{"formula": "Zr15TiCo8", "sg": "Imm2", "xc": "LDA", "average DOS within approximately ±0.4 eV of the Fermi level [states/eV per atom]": 1.166}
{"formula": "NpAs2", "sg": "P4/nmm", "case": "V(As)[0] center (5-fold site), calculated in a cell of 24 atoms", "xc": "PBEsol+SOC", "average DOS within approximately ±0.4 eV of the Fermi level [states/eV per atom]": 1.641, "total spin magnetic moment of the cell [μB]": 21.71, "largest local spin magnetic moment μ_spin [μB]": 2.845, "largest orbital moment magnitude on any atom [μB]": 3.215}
{"formula": "Ba2IrO4", "sg": "I4/mmm", "case": "F substituting for O (next to 1 Ir), 1 in 20", "xc": "HSE06", "average DOS within approximately ±0.4 eV of the Fermi level [states/eV per atom]": 0.322}
{"formula": "Hf2TiTe6", "sg": "P-3m1", "xc": "HSE06+D3(BJ)", "average DOS within approximately ±0.4 eV of the Fermi level [states/eV per atom]": 0.232}
{"formula": "Sr3Cu2Sn7", "sg": "P2/m", "case": "neutral Sn vacancy (site 3 of 4), 24-atom cell", "xc": "r2SCAN", "average DOS within approximately ±0.4 eV of the Fermi level [states/eV per atom]": 0.370}
{"formula": "LuCu2Si2", "sg": "I4/mmm", "xc": "r2SCAN+D3(BJ)-ATM", "average DOS within approximately ±0.4 eV of the Fermi level [states/eV per atom]": 0.202}
{"formula": "CoNiInSb", "sg": "Pmma", "xc": "r2SCAN", "average DOS within approximately ±0.4 eV of the Fermi level [states/eV per atom]": 0.541, "spin polarisation near the Fermi level [%]": -19.10, "largest local spin magnetic moment μ_spin [μB]": 1.310}
{"formula": "Sr2CaZn3Sn4", "sg": "P-4m2", "xc": "r2SCAN+rVV10", "average DOS within approximately ±0.4 eV of the Fermi level [states/eV per atom]": 0.241}
{"formula": "Ag7AuGa2Sb", "sg": "Cm", "xc": "r2SCAN", "average DOS within approximately ±0.4 eV of the Fermi level [states/eV per atom]": 0.294, "Γ-point frequency of the computational cell's topmost phonon branch [cm⁻¹]": 148.5}
{"formula": "CuAgBiO4", "sg": "P-1", "xc": "PBEsol", "average DOS within approximately ±0.4 eV of the Fermi level [states/eV per atom]": 0.465, "spin polarisation near the Fermi level [%]": 4.45, "largest local spin magnetic moment μ_spin [μB]": 0.119, "excess enthalpy over a mechanical mixture of I41/a Cu2BiO4 and I41/a Ag2BiO4 [meV atom⁻¹]": 8.202}
{"formula": "NiPt3Cu12", "sg": "Im-3m", "xc": "PBEsol", "average DOS within approximately ±0.4 eV of the Fermi level [states/eV per atom]": 0.561, "excess enthalpy over a mechanical mixture of Pm-3m PtCu3 and Pm-3m NiCu3 [meV atom⁻¹]": 5.891}
{"formula": "Fe2PtB2", "sg": "P4/mbm", "xc": "PBEsol", "average DOS within approximately ±0.4 eV of the Fermi level [states/eV per atom]": 0.738, "spin polarisation near the Fermi level [%]": -27.97, "Voigt–Reuss–Hill shear modulus [GPa]": 97.22, "Hill-averaged Young's modulus [GPa]": 259.5, "C11 [GPa]": 411.2, "C12 [GPa]": 194.3}